DFT results

| crystal | space group | case | method | remark | result |
|---|---|---|---|---|---|
| Al7GaN8 | Cm, No. 8 | Pb_{Al}, ordered-alloy cell, site 2a, N coordination number 4, mean interatomic distance to these N atoms 1.90 Å | r2SCAN with HSE06 band edges | such peaks were too low in GaN; this method missed its lab check on levels | luminescence band maximum for radiative capture of a hole by the defect with charge 0 2.52 eV |
| rhombohedral perovskite AlLaO3 | - | Au_{La} | r2SCAN with HSE06 band edges | a lower state may be missing; such peaks were too low in GaN | peak photon energy emitted if electron capture by the 0 charge state is radiative 2.11 eV |
| Zn2SnO4 | P4122 | Pd on Zn's site, on the 4a site with 6 O neighbours at a mean 2.13 Å | r2SCAN with HSE06 band edges | such peaks were too low in GaN | luminescence band maximum for radiative capture of a hole by the defect with charge +1 0.81 eV |
| B1 PbSe | - | P_{i} | r2SCAN+rVV10 with HSE06 band edges | a lower state may be missing; such peaks were too low in GaN; this method missed its lab check on levels | peak photon energy emitted if electron capture by the 0 charge state is radiative 0.25 eV |
| C-type Dy2O3 | - | Pd_{i} | r2SCAN with HSE06 band edges | a lower state may be missing; such peaks were too low in GaN | luminescence band maximum for radiative capture of a hole by the defect with charge 0 1.18 eV |
| ferroelectric NbLiO3 | - | Bi_{Li} | r2SCAN with HSE06 band edges | an unsure finite-size correction; such peaks were too low in GaN | peak photon energy emitted if electron capture by the +4 charge state is radiative 1.86 eV |
| MgZnSe2 | P-4m2 | vanadium (V, which isn't a vacancy) on Mg's site, an ordered alloy | r2SCAN+rVV10 with HSE06 band edges | such peaks were too low in GaN; this method missed its lab check on levels | luminescence band maximum for radiative capture of a hole by the defect with charge 0 1.33 eV |
| AlGa3P4 | P-43m, No. 215 | Ru_{Ga}, chemically ordered alloy | r2SCAN with HSE06 band edges | such peaks were too low in GaN | peak photon energy emitted if electron capture by the +1 charge state is radiative 1.14 eV |
| Al3GaP4 | P-43m, No. 215 | Pd_{Al}, chemically ordered alloy | r2SCAN with HSE06 band edges | such peaks were too low in GaN | luminescence band maximum for radiative capture of a hole by the defect with charge -1 0.99 eV |
| cubic TiSrO3 | Pm-3m, No. 221 | Ir_{Ti} | r2SCAN with HSE06 band edges | a charge may not be stable; such peaks were too low in GaN | peak photon energy emitted if electron capture by the +2 charge state is radiative 1.04 eV |
| Al7BN8 | Cm, No. 8 | Ag_{B}, chemically ordered alloy | r2SCAN with HSE06 band edges | such peaks were too low in GaN | peak photon energy emitted if electron capture by the -1 charge state is radiative 2.22 eV |
| 1T-HfS2 | - | Ti_{i} | r2SCAN+rVV10 with HSE06 band edges | a lower state may be missing; a charge may not be stable; such peaks were too low in GaN | peak photon energy emitted if electron capture by the +3 charge state is radiative 0.74 eV |
| cubic Sc2O3 | - | K_{Sc}, substitutional site 8a, coordination number 6 with O ligands, mean bond length at the site 2.12 Å | r2SCAN with HSE06 band edges + a polaron self-interaction correction | such peaks were too low in GaN | peak photon energy emitted if electron capture by the -1 charge state is radiative 3.13 eV |
| zircon (ZrSiO4) | - | Ru_{i} | r2SCAN with HSE06 band edges | a lower state may be missing; a charge may not be stable; such peaks were too low in GaN | luminescence band maximum for radiative capture of a hole by the defect with charge +1 2.29 eV |
| luzonite Ga3AlAs4 | P-43m | Sr on Al's site, an ordered alloy | r2SCAN with HSE06 band edges | a lower state may be missing; such peaks were too low in GaN; this method missed its lab check on levels | peak photon energy emitted if electron capture by the 0 charge state is radiative 1.05 eV |